DFT results

Crystal & Space group & Method & Hole mobility from full matrix elements [cm²/(V s)] \\
\hline
Mg$_2$Al$_2$Se$_5$ & No. 164 & full matrix elements in PBEsol, on HSE06's bands & 23 \\